Relaxed structures from a DFT study of a Si vacancy near the interface of SiO2 on relaxed Si0.25Ge0.75(001)

They can include metastable forms and reference structures, such as a clean host or a free molecule. Learned potentials proposed many of the starting structures, and made any amorphous part.

A periodic cell (Ge140H8O144Si131, charge -2), relaxed in HSE06:
423
Lattice="11.2212 11.2212 0 -11.2212 11.2212 0 0.0683 0.5976 30.4881" pbc="T T T"
O -0.66 5.603 0.124
O -0.604 16.753 0.107
O -0.054 0.328 0.363
O -7.616 11.119 0.447
O 3.585 11.115 0.446
O -0.081 11.535 0.354
Ge 1.682 7.431 0.51
O -5.822 9.297 0.453
O 5.379 9.29 0.454
Ge -4.524 12.4 0.505
Ge 6.684 12.387 0.495
Ge 1.697 18.633 0.508
Si 4.808 4.83 0.709
Si 4.817 16.048 0.734
Si -4.525 17.605 0.741
Si 1 1.497 0.813
Si -4.517 6.386 0.757
Si -1.13 10.368 0.824
Si 10.114 10.383 0.832
Si 0.967 12.707 0.809
Si -1.57 4.51 0.912
Si -1.569 15.709 0.892
Si -5.33 8.376 1.725
Si 5.889 8.373 1.721
Si -8.438 11.596 1.819
Si 2.762 11.598 1.813
Ge 2.918 5.808 1.876
Ge 5.677 14.147 1.929
Ge -5.543 14.161 1.922
Ge 2.919 17.02 1.889
Ge 0.101 8.645 1.971
Ge -2.868 11.406 2.035
Ge 8.356 11.409 2.027
Ge 0.115 19.862 1.966
Ge -0.148 3.044 2.111
Ge -0.167 14.249 2.12
Ge -2.887 16.972 2.322
Ge -2.895 5.751 2.353
Ge 1.472 4.404 3.344
Ge -6.92 7.267 3.286
Ge 4.301 7.267 3.283
Ge -4.158 9.816 3.327
Ge 7.066 9.815 3.32
Ge -9.623 10.024 3.315
Ge 1.586 10.027 3.316
Ge -7.038 12.832 3.329
Ge 4.168 12.825 3.327
Ge 1.46 15.613 3.342
Ge -1.35 7.28 3.442
Ge -1.351 18.495 3.429
Ge -1.505 1.604 3.513
Ge -1.513 12.814 3.527
Ge -4.195 15.412 3.58
Ge 7.018 15.4 3.591
Ge 0.045 0.135 4.74
Ge -5.621 11.309 4.69
Ge 5.591 11.301 4.682
Si 2.84 3.002 4.77
Ge 5.579 5.748 4.784
Ge 0.042 5.782 4.786
Si -8.304 8.616 4.755
Si -2.74 8.614 4.844
Si 2.913 8.618 4.751
Si 8.479 8.603 4.836
Ge 0.04 11.354 4.751
Si 2.826 14.215 4.77
Ge 0.035 16.998 4.783
Ge 5.572 16.965 4.787
Si -2.782 2.931 4.996
Si -2.786 14.156 4.996
Ge 1.444 1.585 6.136
Ge -4.149 7.152 6.143
Ge 1.48 7.219 6.138
Ge 1.435 12.802 6.146
Ge 1.477 18.436 6.132
Si -1.356 4.373 6.199
Si 4.189 4.365 6.175
Si -6.982 9.969 6.151
Si -1.36 9.986 6.184
Si 4.234 9.964 6.153
Si 9.864 9.975 6.165
Ge -4.223 12.704 6.207
Ge 6.996 12.694 6.193
Si -1.361 15.593 6.206
Si 4.176 15.578 6.17
Ge -4.156 18.377 6.155
Ge -5.577 8.583 7.529
Ge 5.629 8.582 7.548
Ge 0.029 2.972 7.566
Ge -2.759 5.747 7.585
Ge 2.834 5.765 7.575
Ge 0.021 8.585 7.572
Ge 8.464 11.325 7.582
Ge -8.369 11.362 7.55
Ge -2.747 11.352 7.609
Ge 2.843 11.357 7.554
Ge -5.628 14.182 7.571
Ge 0.024 14.191 7.579
Ge 5.579 14.167 7.554
Ge -2.76 16.969 7.593
Ge 2.82 16.976 7.572
Ge 0.023 19.804 7.567
Ge 1.442 4.344 8.998
Ge -6.98 7.181 8.959
Ge -1.392 7.179 9.017
Ge 4.229 7.186 8.998
Ge -4.16 9.93 8.997
Ge 7.055 9.93 9.005
Ge 1.451 9.951 9.013
Ge -7.018 12.788 9.017
Ge -1.387 12.819 9.039
Ge 4.2 12.776 9.017
Ge 9.841 12.783 8.983
Ge -4.17 15.549 9.015
Ge 7.051 15.528 8.98
Ge 1.434 15.559 9.014
Ge -1.397 18.408 9.017
Ge 1.455 21.178 9.002
Ge -0.002 5.715 10.408
Si -2.793 8.567 10.412
Si 2.85 8.566 10.413
Ge 5.626 11.344 10.411
Ge -5.571 11.358 10.398
Ge 0.022 11.362 10.426
Si -8.387 14.199 10.403
Si 2.835 14.187 10.41
Si 8.453 14.152 10.381
Ge -0.014 16.939 10.411
Ge -5.604 16.971 10.415
Ge 5.613 16.953 10.372
Si -2.8 19.784 10.415
Si 2.878 19.782 10.371
Ge 0.013 22.577 10.41
Si -2.754 14.22 10.456
Si -6.98 9.941 11.741
Ge 1.493 18.334 11.716
Si -1.433 21.178 11.738
Si -1.407 4.286 11.758
Ge 1.46 7.115 11.772
Ge -4.2 7.152 11.783
Ge 6.996 7.207 11.826
Si -1.423 9.949 11.753
Si 4.243 9.919 11.779
Ge -9.776 12.811 11.79
Ge -4.152 12.797 11.805
Ge 1.451 12.807 11.819
Ge 7.092 12.759 11.789
Si -7.023 15.566 11.767
Si 4.223 15.555 11.758
Si -1.424 15.622 11.873
Ge 0.013 19.743 12.995
Ge -2.79 5.682 13.137
Ge -0.036 8.524 13.08
Ge -8.311 11.371 13.13
Ge 5.66 14.225 13.144
Ge -0.023 2.953 13.219
Ge 2.846 5.695 13.237
Ge -5.652 8.55 13.198
Ge 8.379 11.239 13.227
Ge -2.745 11.349 13.211
Ge 2.92 11.361 13.159
Ge 0.001 14.209 13.23
Ge -5.575 14.26 13.16
Ge 2.832 16.887 13.198
Ge 5.583 8.594 13.288
Ge -2.837 17.043 13.289
Ge 1.415 9.912 14.419
Ge 1.4 21.149 14.369
Ge -1.388 7.068 14.535
Ge -4.161 9.902 14.598
Ge 9.794 12.714 14.597
Ge -6.924 12.812 14.571
Ge 4.393 12.763 14.594
Ge -1.262 18.431 14.617
Ge 4.111 18.379 14.635
Ge 1.418 4.289 14.693
Ge 4.215 7.072 14.715
Ge -1.389 12.809 14.675
Ge 1.488 15.473 14.722
Ge 7.022 15.613 14.662
Ge -4.324 15.685 14.714
Ge 7.28 9.631 14.777
Si -2.711 8.502 15.927
Si 2.688 8.533 15.904
Ge 0.114 11.315 15.941
Ge 5.842 11.252 15.932
Si 2.588 19.76 15.909
Ge -0.121 22.302 15.918
Ge -5.531 11.344 16.005
Si -8.482 13.957 16.024
Si 2.938 14.034 16.041
Si -2.867 14.237 15.967
Si 8.436 14.156 15.985
Ge 0.014 5.789 16.108
Ge 0.069 16.945 16.084
Ge 5.595 17.103 16.088
Si -1.293 20.144 16.348
Ge -5.541 17.131 16.353
Ge -7.532 10.31 17.025
Ge 3.822 10.319 16.983
Si -0.9 9.49 17.094
Si -9.359 11.922 17.119
Si 2.094 12.02 17.11
Si 0.838 7.805 17.239
Si -7.055 15.445 17.236
Si 0.697 18.988 17.197
Si -4.064 12.773 17.343
Si 4.37 15.447 17.337
Ge -1.314 4.168 17.448
Si -4.161 7.346 17.403
Si 7.259 12.664 17.355
Ge -1.464 15.552 17.431
H -0.292 3.142 17.958
H -0.552 14.531 18.138
Si -2.721 19.938 18.19
O 8.475 12.031 18.325
O -2.857 12.12 18.285
O 3.217 4.99 18.41
O -3.5 6.229 18.374
O -4.735 8.505 18.44
H -7.325 9.946 18.494
H 3.99 9.95 18.456
Si 5.611 13.817 18.523
Si -5.802 13.867 18.467
O 3.534 16.26 18.534
O -2.878 18.353 18.508
O 6.964 9.266 18.555
O -1.342 9.949 18.622
O -9.463 12.005 18.786
O 1.91 11.975 18.776
O 1.016 7.653 18.894
O -6.931 12.744 18.907
O 0.799 18.986 18.869
O 4.41 12.781 18.961
Si -2.34 5.458 19.186
Si -2.321 16.983 19.169
O -1.83 20.899 19.215
Si -2.24 11.076 19.347
O 1.117 16.518 19.547
O 0.839 5.153 19.612
Si 8.897 11.178 19.635
Si 2.347 4.588 19.699
O -1.297 6.58 19.746
Si -8.346 12.763 19.68
Si 2.968 12.794 19.682
O 2.316 14.254 19.748
Si 2.539 15.825 19.726
O 2.281 3.012 19.902
Si 0.304 6.646 19.938
Si -4.576 9.129 19.922
O 6.169 14.414 19.927
O -5.266 14.467 19.887
O -3.524 10.346 20.021
Si 0.42 17.895 20.001
Si 6.658 9.611 20.117
O -1.137 17.533 20.137
O -3.338 16.231 20.184
O -1.29 11.839 20.444
O -3.046 4.772 20.485
O -6.022 9.655 20.464
O 5.101 9.841 20.506
O 7.52 10.941 20.5
O 10.06 11.918 20.511
Si -4.664 15.6 20.834
O -4.083 7.993 20.985
O 7.155 8.349 21.039
Si 6.732 15.464 20.986
O -5.727 16.797 20.995
O 2.924 5.203 21.071
O -8.057 12.155 21.139
O 5.655 16.659 21.139
O 3.203 12.282 21.185
O 3.095 16.232 21.181
O 3.966 18.693 21.242
O 3.874 7.626 21.26
O 0.645 7.073 21.459
O 0.884 18.357 21.482
Si 4.125 6.08 21.643
Si -6.812 8.958 21.7
Si 4.34 9.091 21.735
Si 4.256 17.18 21.73
Si -0.669 11.51 21.908
Si 10.598 11.514 21.995
O -8.094 9.795 22.193
O 3.049 9.909 22.231
O -1.085 9.976 22.163
O 0.934 11.59 22.158
O -4.397 14.857 22.25
O -1.201 21.245 22.183
O -10.249 11.443 22.268
Si -8.636 11.318 22.37
Si 2.532 11.443 22.372
O 6.908 14.686 22.382
Si -4.283 8.022 22.59
Si 6.894 8.169 22.623
O -5.706 8.762 22.893
O 5.457 8.889 22.922
Si 0.46 6.857 23.038
O -1.355 12.48 22.995
Si 0.535 18.125 23.036
O 9.952 12.509 23.085
O -4.333 17.845 23.083
O -4.254 6.528 23.184
O 4.137 5.897 23.251
O -3.111 8.817 23.316
O 4.195 17.115 23.345
O -0.203 5.428 23.398
O -0.143 16.691 23.353
O 8.078 8.832 23.465
Si -1.56 9.158 23.452
Si -1.58 20.387 23.478
O -0.581 7.917 23.636
O -0.57 19.16 23.56
O 1.854 7.016 23.831
O -8.053 11.853 23.785
O 3.069 11.958 23.812
Si -4.677 14.38 23.763
Si 6.596 14.282 23.903
O 1.889 18.287 23.899
O -6.011 13.493 23.966
O 5.215 13.469 24.05
O -3.502 13.386 24.231
Si -1.909 13.218 24.312
O 7.736 13.25 24.388
Si 9.343 13.18 24.414
O -1.259 14.669 24.4
O -1.332 3.447 24.509
Si 3.168 6.337 24.466
Si 3.194 17.587 24.526
Si -1.065 16.237 24.6
Si -4.063 17.217 24.554
Si -1.065 5.001 24.695
Si -4.026 5.943 24.672
O -4.732 15.742 24.66
O -2.468 17.035 24.714
O -1.488 10.017 24.779
Si -7.083 12.634 24.82
O 6.574 15.666 24.767
O -1.41 21.232 24.802
O -2.434 5.833 24.885
Si 4.088 12.653 24.863
O 2.811 5.031 25.333
O 3.919 7.407 25.412
O 2.796 16.288 25.384
O 3.941 18.652 25.479
O 6.529 7.04 25.64
O -7.981 13.689 25.643
O -4.685 7.002 25.717
O -1.542 12.415 25.67
O 3.232 13.724 25.704
O 9.786 12.393 25.755
O -6.405 11.636 25.928
O 4.751 11.613 25.933
O -0.208 5.222 26.038
Si -1.024 10.922 25.983
Si 10.277 10.885 26.022
O -0.276 16.48 25.982
O 0.592 10.881 26.103
O 0.67 22.039 26.134
Si 3.249 3.893 26.378
Si -6.004 7.634 26.448
Si 5.192 7.619 26.387
Si 3.249 15.154 26.425
O -5.948 9.207 26.846
O 5.207 9.183 26.825
O -6.542 15.435 27.052
O 4.688 15.487 27.069
Si -6.657 10.633 27.196
Si 4.498 10.604 27.19
O -1.644 10.3 27.344
O 2.89 10.462 27.332
O 9.635 10.253 27.363
O -8.261 10.473 27.362
Si -9.746 11.045 27.518
Si 1.419 11.079 27.482
O 2.223 3.841 27.6
Si -0.455 5.104 27.619
Si -0.484 16.351 27.566
O 5.041 6.735 27.735
O 2.239 15.101 27.659
O -9.851 12.61 27.846
O 1.363 12.645 27.816
O 5.048 17.995 27.81
O -1.957 5.6 27.978
O -1.982 16.841 27.951
O -0.241 3.572 28.141
O -0.254 14.818 28.081
Si -5.96 16.415 28.19
Si 5.271 16.441 28.227
O 0.619 6.096 28.323
O -4.402 16.003 28.324
O 6.828 16.022 28.343
O 0.6 17.339 28.263
Si 1.214 2.886 28.394
Si 1.193 14.134 28.385
O 0.638 10.268 28.643
O -6.138 11.195 28.645
O 5.023 11.158 28.64
Si -0.91 9.767 28.681
Si -0.868 20.968 28.714
O 0.693 21.441 28.673
O -0.842 8.171 28.85
O -0.845 19.378 28.916
Si -3.123 5.456 29.086
Si -3.138 16.675 29.063
Si 0.194 7.101 29.524
Si 0.215 18.293 29.519
O -6.68 16.24 29.626
H -3.77 13.544 29.744
H 7.43 13.544 29.734
O 4.547 16.233 29.654
O -3.682 18.064 29.741
O -3.662 6.848 29.762
O -1.713 10.389 29.927
O 9.54 10.411 29.93
O 1.585 2.87 29.957
O 1.521 14.098 29.956
O -2.538 15.711 30.237
O -2.535 4.49 30.265
Si -6.093 11.343 30.288
Si 5.101 11.329 30.279
H 2.75 9.045 30.446
H 2.771 20.243 30.447

A periodic cell (Ge140H8O144Si131, charge -3, net moment 1 μB), relaxed in HSE06:
423
Lattice="11.2212 11.2212 0 -11.2212 11.2212 0 0.0683 0.5976 30.4881" pbc="T T T"
O -0.643 5.553 0.088
O -0.664 16.808 0.099
O -0.075 0.321 0.355
O -7.626 11.119 0.447
O -0.082 11.537 0.357
Ge 1.674 7.417 0.496
O -5.83 9.296 0.456
O 5.387 9.291 0.457
O 3.586 11.112 0.456
Ge -4.534 12.401 0.506
Ge 6.679 12.398 0.504
Ge 1.673 18.646 0.499
Si 4.806 4.823 0.732
Si -4.528 6.387 0.746
Si 4.803 16.052 0.73
Si -4.529 17.604 0.747
Si 0.983 1.484 0.814
Si -1.131 10.373 0.84
Si 10.093 10.378 0.828
Si 0.978 12.702 0.804
Si -1.576 4.497 0.898
Si -1.579 15.727 0.899
Si -5.329 8.379 1.728
Si 5.889 8.374 1.729
Si -8.447 11.598 1.821
Si 2.764 11.6 1.825
Ge 2.913 5.813 1.883
Ge -5.543 14.159 1.941
Ge 5.673 14.162 1.937
Ge 2.912 17.039 1.884
Ge 0.105 8.646 1.971
Ge -2.87 11.419 2.04
Ge 8.35 11.415 2.033
Ge 0.102 19.871 1.972
Ge -0.154 3.042 2.11
Ge -0.151 14.268 2.1
Ge -2.89 5.762 2.331
Ge -2.896 16.978 2.337
Ge 1.465 4.408 3.347
Ge -6.923 7.283 3.286
Ge 4.298 7.277 3.289
Ge -4.162 9.828 3.331
Ge 7.062 9.824 3.329
Ge -9.63 10.034 3.319
Ge 1.587 10.033 3.322
Ge -7.049 12.836 3.336
Ge 4.167 12.839 3.334
Ge 1.461 15.634 3.345
Ge -1.355 7.288 3.441
Ge -1.358 18.506 3.439
Ge -1.506 1.61 3.52
Ge -1.506 12.841 3.518
Ge -4.2 15.421 3.598
Ge 7.025 15.423 3.589
Ge -5.62 11.325 4.699
Ge 5.594 11.32 4.689
Ge 0.044 11.377 4.749
Ge 0.048 0.151 4.751
Si 2.84 3.018 4.778
Ge -5.642 5.767 4.789
Ge 0.04 5.795 4.789
Ge 5.581 5.768 4.798
Si -8.303 8.634 4.761
Si -2.739 8.633 4.847
Si 2.916 8.633 4.758
Si 8.48 8.622 4.848
Si 2.83 14.239 4.774
Ge 0.037 17.016 4.792
Si -2.777 2.95 4.997
Si -2.774 14.176 5.004
Ge 1.447 1.605 6.149
Ge 1.482 7.232 6.14
Ge 1.478 18.46 6.141
Si -1.351 4.388 6.211
Si 4.191 4.382 6.185
Ge -4.153 7.183 6.159
Si -6.982 9.991 6.161
Si -1.362 10.014 6.184
Si 4.237 9.984 6.157
Si 9.87 9.994 6.176
Ge -4.218 12.727 6.211
Ge 7.003 12.715 6.198
Ge 1.434 12.832 6.151
Si -1.359 15.62 6.22
Si 4.182 15.607 6.173
Ge -4.15 18.397 6.171
Ge 0.039 2.994 7.59
Ge -2.754 5.772 7.589
Ge 2.843 5.791 7.585
Ge -5.578 8.619 7.556
Ge 0.027 8.616 7.565
Ge 5.631 8.612 7.555
Ge 8.468 11.346 7.592
Ge -8.36 11.392 7.567
Ge -2.735 11.392 7.619
Ge 2.851 11.387 7.553
Ge -5.604 14.22 7.583
Ge 0.03 14.224 7.592
Ge 5.588 14.195 7.556
Ge -2.75 16.999 7.616
Ge 2.828 17.005 7.578
Ge 0.022 19.824 7.582
Ge -1.371 1.574 9.002
Ge 1.463 4.368 9.019
Ge -6.994 7.219 8.982
Ge -1.385 7.213 9.014
Ge 4.249 7.203 9.006
Ge 7.079 9.935 9.016
Ge -9.759 9.983 9.01
Ge -4.157 9.985 9.013
Ge 1.446 9.992 9.008
Ge -7.002 12.828 9.024
Ge 4.205 12.812 9.02
Ge -4.164 15.593 9.046
Ge 1.433 15.607 9.024
Ge 7.055 15.559 8.991
Ge -1.393 18.445 9.049
Ge -1.4 12.885 9.062
Ge 0.007 5.753 10.408
Si -8.353 8.604 10.41
Si -2.784 8.607 10.406
Si 2.854 8.599 10.387
Ge -5.547 11.434 10.431
Ge 0.025 11.413 10.418
Ge 5.643 11.371 10.395
Si -8.35 14.238 10.435
Si 2.835 14.222 10.408
Si 8.47 14.188 10.389
Ge -0.019 16.962 10.444
Ge 5.611 16.986 10.379
Ge 0.023 22.588 10.437
Si -2.691 14.346 10.512
Ge -5.534 17.074 10.457
Si -2.855 19.756 10.461
Si -6.97 10.001 11.749
Si -1.413 9.993 11.741
Si -1.41 21.129 11.726
Si -1.394 4.332 11.77
Ge -4.194 7.196 11.774
Ge 1.468 7.161 11.767
Si 4.248 9.948 11.752
Ge -9.748 12.831 11.798
Ge 7.091 12.804 11.789
Ge -4.115 12.907 11.818
Ge 1.442 12.861 11.824
Si -6.948 15.619 11.769
Si 4.208 15.599 11.765
Ge 1.44 18.411 11.756
Si -1.49 15.841 12.006
Ge -3.923 18.165 12.018
Ge -2.795 5.729 13.139
Ge 5.628 8.495 13.083
Ge -0.033 8.565 13.076
Ge 2.916 11.388 13.128
Ge 5.656 14.273 13.146
Ge -0.177 19.617 13.137
Ge 0.019 3.005 13.215
Ge 2.86 5.724 13.21
Ge -5.638 8.596 13.191
Ge 8.487 11.32 13.166
Ge -8.31 11.393 13.172
Ge -2.725 11.407 13.189
Ge -0.022 14.301 13.189
Ge -5.443 14.428 13.232
Ge 2.803 16.937 13.196
Ge -1.724 17.777 14.201
Ge 1.339 21.112 14.345
Ge 1.402 9.971 14.413
Ge -1.383 7.108 14.537
Ge 7.06 9.857 14.518
Ge -6.83 12.897 14.547
Ge 4.171 7.213 14.631
Ge -4.13 9.948 14.57
Ge 4.352 12.815 14.567
Ge 9.838 12.792 14.609
Ge -1.386 12.878 14.647
Ge -3.964 15.979 14.601
Ge 4.12 18.419 14.613
Ge 1.461 4.343 14.708
Ge 1.436 15.55 14.732
Ge 7 15.676 14.669
Ge -2.728 19.541 15.785
Si -2.709 8.543 15.923
Si 2.663 8.597 15.905
Ge 0.092 11.37 15.926
Si 2.616 19.804 15.889
Ge 0.08 22.517 15.902
Ge 5.777 11.33 15.953
Ge -5.477 11.391 15.984
Si -8.328 14.089 16.029
Si 2.902 14.092 16.018
Si 8.432 14.224 15.964
Si -2.852 14.277 15.977
Ge -0.106 17.006 16.02
Ge 0.019 5.822 16.108
Ge 5.563 5.885 16.134
Ge 5.56 17.152 16.119
Ge -7.477 10.365 16.984
Ge 3.777 10.377 17.007
Si -0.942 20.655 17
Si -0.895 9.529 17.088
Si -9.196 12.072 17.076
Si 2.06 12.089 17.099
Si 0.828 7.837 17.242
Si 0.77 18.988 17.179
Si -4.01 12.787 17.334
Si 7.215 12.751 17.304
Si 7.009 7.349 17.424
Si -4.159 7.389 17.406
Si -6.979 15.53 17.37
Si 4.277 15.51 17.358
Ge -1.316 4.208 17.457
Ge -1.316 15.381 17.473
H -0.297 3.177 17.967
H -0.323 14.35 18.034
O -2.841 12.133 18.33
O 8.411 12.13 18.282
O -3.476 6.282 18.377
O -3.505 17.49 18.417
O 3.26 5.045 18.52
O -4.723 8.544 18.454
O 6.483 8.533 18.469
H -7.278 10.016 18.46
H 3.971 10.03 18.483
Si -5.703 13.895 18.506
Si 5.56 13.881 18.501
O 3.319 16.266 18.506
O -1.403 21.105 18.537
O -1.317 9.967 18.63
O -9.391 12.043 18.744
O 1.871 12.047 18.766
O 0.968 18.87 18.845
O 1.014 7.687 18.899
O -6.893 12.834 18.933
O 4.379 12.831 18.961
Si -2.336 5.497 19.201
Si -2.353 16.679 19.195
Si 9.007 11.04 19.311
Si -2.211 11.085 19.373
O 0.9 16.402 19.649
O 0.88 5.208 19.705
Si -8.316 12.8 19.683
Si 2.948 12.801 19.703
Si 2.368 4.602 19.784
O -1.283 6.599 19.782
Si 2.395 15.831 19.756
O -1.294 17.765 19.803
O 2.251 3.023 19.91
Si -4.553 9.148 19.941
Si 6.659 9.152 19.943
O 2.314 14.253 19.908
O -5.08 14.376 19.932
O 6.228 14.388 19.894
Si 0.306 17.881 19.933
Si 0.317 6.7 19.97
O 7.715 10.366 20.03
O -3.48 10.341 20.063
O 10.006 11.757 20.404
O -3.067 4.822 20.496
O -5.989 9.695 20.492
O 5.219 9.689 20.502
O -1.25 11.828 20.477
O -3.08 15.985 20.487
O -4.083 7.986 20.99
O 7.15 8.019 21.015
Si -4.528 15.459 20.963
Si 6.714 15.472 20.957
O 5.584 16.625 21.048
O -8.037 12.175 21.138
O -5.625 16.646 21.06
O 2.991 5.113 21.177
O 3.212 12.182 21.161
O 2.983 16.368 21.154
O 3.975 7.505 21.277
O 4.004 18.736 21.276
O 0.67 18.339 21.447
O 0.651 7.171 21.482
Si 4.231 5.969 21.702
Si -6.773 8.997 21.73
Si 4.426 8.987 21.73
Si 4.231 17.196 21.696
Si 10.574 11.434 21.89
Si -0.645 11.471 21.939
O -8.065 9.824 22.216
O 3.132 9.817 22.207
O -1.137 9.96 22.192
O -10.264 11.428 22.172
O 0.965 11.464 22.179
O -1.152 21.151 22.158
Si -8.653 11.335 22.35
Si 2.572 11.336 22.358
O -4.377 14.707 22.378
O 6.858 14.704 22.363
Si -4.276 7.981 22.594
Si 6.934 8.008 22.615
O -5.656 8.794 22.917
O 5.531 8.784 22.927
O 9.91 12.448 22.96
O -1.288 12.464 23.037
Si 0.5 18.09 23.024
Si 0.509 6.909 23.06
O -4.331 6.471 23.153
O -4.311 17.717 23.169
O 4.23 5.829 23.316
O 4.214 17.05 23.308
O -0.206 5.498 23.378
O -3.047 8.644 23.353
O 8.131 8.716 23.391
O -0.189 16.671 23.373
Si -1.543 9.138 23.502
Si -1.552 20.345 23.479
O -0.444 8.006 23.743
O -0.503 19.162 23.674
O 1.934 6.981 23.803
O -8.121 11.885 23.783
O 3.105 11.866 23.797
O 1.913 18.205 23.791
Si -4.644 14.272 23.894
Si 6.584 14.257 23.878
O 5.223 13.413 24.038
O -6.012 13.442 24.06
O -1.32 3.439 24.321
O -3.488 13.238 24.339
O 7.749 13.233 24.319
Si 9.357 13.164 24.294
Si -1.88 13.171 24.356
O -1.336 14.665 24.403
Si 3.216 6.295 24.484
Si 3.2 17.526 24.474
Si -1.084 4.982 24.629
Si -4.06 5.904 24.645
Si -1.072 16.214 24.646
Si -4.043 17.142 24.656
O -2.462 5.801 24.825
O -1.585 10.049 24.799
O -4.65 15.64 24.784
O 6.555 15.622 24.771
O -2.444 17.045 24.832
O -1.488 21.249 24.779
Si -7.133 12.598 24.853
Si 4.098 12.593 24.851
O 2.813 5.001 25.346
O 2.807 16.238 25.35
O 3.932 7.376 25.443
O 3.923 18.613 25.424
O -4.707 6.967 25.695
O 6.528 6.979 25.713
O -1.427 12.421 25.717
O 9.835 12.422 25.652
O -8.011 13.656 25.692
O 3.225 13.671 25.667
O -6.463 11.57 25.93
O 4.758 11.575 25.942
O -0.264 5.139 26.003
Si -1.014 10.891 26.007
Si 10.258 10.902 25.981
O -0.242 16.402 26.011
O 0.6 10.758 26.107
O 0.648 22.009 26.11
Si 3.233 3.871 26.407
Si -6.038 7.588 26.42
Si 5.191 7.586 26.435
Si 3.233 15.098 26.398
O -5.996 9.155 26.848
O 5.215 9.154 26.86
O -6.559 15.411 27.081
O 4.659 15.415 27.08
Si -6.698 10.582 27.209
Si 4.506 10.58 27.212
O 9.608 10.319 27.344
O -1.648 10.291 27.368
O -8.302 10.439 27.379
O 2.897 10.435 27.355
Si -9.78 11.037 27.503
Si 1.415 11.023 27.486
O 2.194 3.844 27.616
Si -0.494 5.083 27.592
O 2.191 15.05 27.603
Si -0.487 16.313 27.596
O 5.008 6.711 27.783
O -9.883 12.609 27.806
O 1.314 12.599 27.774
O 4.998 17.937 27.769
O -1.994 5.583 27.952
O -1.989 16.811 27.953
O -0.27 3.563 28.147
O -0.274 14.785 28.132
Si -5.976 16.388 28.224
Si 5.239 16.396 28.22
O 0.579 6.103 28.259
O -4.413 15.992 28.338
O 6.801 15.998 28.337
O 0.587 17.317 28.285
Si 1.185 2.873 28.391
Si 1.175 14.082 28.371
O -6.163 11.159 28.644
Si -0.919 9.752 28.706
O 0.637 10.234 28.664
O 5.029 11.156 28.65
Si -0.905 20.987 28.689
O 0.653 21.46 28.667
O -0.861 19.389 28.845
O -0.871 8.156 28.867
Si -3.15 5.443 29.073
Si -3.145 16.665 29.073
Si 0.187 7.08 29.499
Si 0.183 18.315 29.504
O -3.688 6.84 29.739
H -3.789 13.547 29.74
H 7.42 13.543 29.735
O -6.69 16.201 29.657
O 4.525 16.215 29.654
O -3.688 18.059 29.741
O 1.567 2.841 29.948
O -1.718 10.388 29.945
O 9.512 10.398 29.927
O 1.56 14.04 29.928
O -2.555 4.487 30.255
Si -6.105 11.337 30.288
Si 5.104 11.332 30.293
O -2.546 15.708 30.252
H 2.741 9.028 30.424
H 2.743 20.256 30.429
